Computed values

crystal & space group & system & theory & result \\
\hline
Sc₈C₂O(110) surface & C2/m & 16.8 Å thick & LDA & average DOS within approximately ±0.2 eV of the Fermi level 1.232 states/eV per atom \\
YScAgZn intermetallic & F-43m & (110) facet, 9.8 Å thick & AM05 & average DOS within approximately ±0.2 eV of the Fermi level 0.910 states/eV per atom \\
Ge₃Te₄ & - & (001) thin film, around 12 Å in thickness & GGA-PBEsol & average DOS within approximately ±0.2 eV of the Fermi level 0.359 states/eV per atom \\
Mg₂Zr₂Zn intermetallic & I4/mmm & (101) facet, 9.3 Å thick & r2SCAN+D3(BJ) & average DOS within approximately ±0.2 eV of the Fermi level 0.893 states/eV per atom \\
VWFe₂ intermetallic & - & (110) thin film, around 8 Å in thickness & GGA-PBEsol & average DOS within approximately ±0.2 eV of the Fermi level 1.049 states/eV per atom \\
Mg3PdAl3Ge2 & P-62m & (10-10) surface, 17.5 Å film & WC & average DOS within approximately ±0.2 eV of the Fermi level 0.301 states/eV per atom \\
HfPtNiIn intermetallic & F-43m & - & HSE & average DOS within approximately ±0.2 eV of the Fermi level 0.465 states/eV per atom; average Fermi velocity 5.537 10⁵ m/s \\
HfNbCN & P3m1 & - & GGA-PBEsol & average DOS within approximately ±0.2 eV of the Fermi level 0.300 states/eV per atom; shear modulus (VRH average) 159.9 GPa; E_Hill 405.6 GPa; elastic tensor component C11 544.7 GPa; elastic tensor component C12 171.6 GPa; elastic tensor component C13 150.5 GPa \\
CeHg intermetallic & Pm-3m & (110) facet, 8.0 Å thick & GGA-PBEsol & average DOS within approximately ±0.2 eV of the Fermi level 4.997 states/eV per atom; spin polarization ratio near the Fermi energy 78.90 %; maximum local spin moment 1.057 μB \\
InVO₄ (indium vanadium oxide) & - & (001) thin film, ~7 Å thick, outermost O replaced by Se & r²SCAN & average DOS within approximately ±0.2 eV of the Fermi level 0.320 states/eV per atom; spin polarization ratio near the Fermi energy 78.22 %; maximum local spin moment 1.216 μB \\
Rh₂InP (rhodium indium phosphide) & Pmmn & (100) facet, 5.3 Å thick & LDA & average DOS within approximately ±0.2 eV of the Fermi level 0.613 states/eV per atom \\
β-Nb₂C(11-20) surface & P-31m & 5.4 Å thick & r2SCAN+SOC & average DOS within approximately ±0.2 eV of the Fermi level 0.921 states/eV per atom \\
Mg₃Y₃Zn₂Al intermetallic & P-62m & (10-10) facet, 13.1 Å thick & r2SCAN+SOC & average DOS within approximately ±0.2 eV of the Fermi level 0.797 states/eV per atom \\
NbNiAl₂ intermetallic & I-4m2 & (100) facet, 3.8 Å thick & HSE & average DOS within approximately ±0.2 eV of the Fermi level 0.262 states/eV per atom \\
MgSc₂Au₄In intermetallic & - & (11-20) thin film, slab thickness ca. 12 Å, Miller indices {110} in the underlying cubic lattice, Al substitution at the outermost In positions & optPBE-vdW & average DOS within approximately ±0.2 eV of the Fermi level 0.553 states/eV per atom \\
LaAu₂ZnGa₂ intermetallic & P-3m1 & (11-20) facet, 6.6 Å thick & r²SCAN & average DOS within approximately ±0.2 eV of the Fermi level 0.663 states/eV per atom \\